DFT results

- monoclinic AlLuCl₆ [C2, #5]: PET-OMAD-S+D3(BJ) (machine-learned potential) formation energy -1.86 eV per atom
- tetragonal TiMgCdSe₄ [I4̄, #82]: SG4 electron effective mass 0.61 electron masses
- 21H-SiC, +2% (0001) biaxial strain: GFN1-xTB (tight binding) hole mass (harmonic mean over directions) 0.880 m_e; vs measured: unstrained SiC (alpha, wurtzite, P63mc): hole mass = 1 m_e (300 K)
- orthorhombic La₂SbSe [Imma, #74]: DFT (r2SCAN) volume 31.9 Å³ per atom
- monoclinic Ta₄Hf₃N₇ [C2/m, #12]: DFT (r2SCAN) bulk modulus 286 GPa
- cubic Ni₃Pu [Pm3̄m, #221]: SevenNet-l3i5 (machine-learned potential) shear modulus (Hill average) 46.77 GPa, Young's modulus (Hill average) 127.2 GPa, elastic constant C11 202.4 GPa, elastic constant C12 125.9 GPa, elastic constant C44 53.48 GPa, Poisson's ratio (Hill average) 0.360
- monoclinic TiZrHf₄N₄O₆ [Cm, #8], P = 4 GPa: PET-MAD-S 1.6 (machine-learned potential) volume 13.4 Å³ per atom
- monoclinic MgGeTl₂In₂O₈ [Cm, #8]: DFT (r2SCAN) density 7.074 g/cm³, mean distance to the nearest neighbour 2.016 Å, lattice constant a 10.82 Å, lattice constant b 6.618 Å, lattice constant c 6.920 Å, β of the conventional cell 125.1 °
- monoclinic NpNa₅O₆ [C2/m, #12], +2.25% equibiaxial strain in (100), other strain components zero: DFT (r2SCAN) (remark: doubtful) hole mass (harmonic mean over directions) 3.337 m_e
- monoclinic C₁₂H₈AgN₅O₃ [C2, #5], P = 4.5 GPa: r2SCAN+D3(BJ) lattice constant a 26.28 Å, lattice constant b 6.078 Å, lattice constant c 3.290 Å, density 2.412 g/cm³, mean distance to the nearest neighbour 1.190 Å, shortest distance from H to its first shell of neighbours 1.075 Å
- tetragonal SnSr₂BaO [P4/mmm, #123]: MACE-MPA-0+D3(BJ) (machine-learned potential) bulk modulus 47 GPa
- monoclinic Ni₁₀Pd₄CoFe [C2/m, #12]: hybrid DFT (HSE06) magnetic moment 0.91 μB per atom
- cubic NiTa₇ [Im3̄m, #229]: DFT (PBEsol) lowest optical phonon at the zone centre (negative if imaginary) 70.75 cm⁻¹
- triclinic ScCuBrI₃ [P1, #1]: r2SCAN+rVV10 volume 36.3 Å³ per atom
- KNbO3 [Amm2], +1.5% shear strain between [001] and [100]: CHGNet 0.3.0 (machine-learned potential) energy relative to the unstrained cell 0.562 meV/atom, shear stress 0.874 GPa
- tetragonal Ti₂YN₃ [I4/mmm, #139]: OFR2 calculated band gap 0.00 eV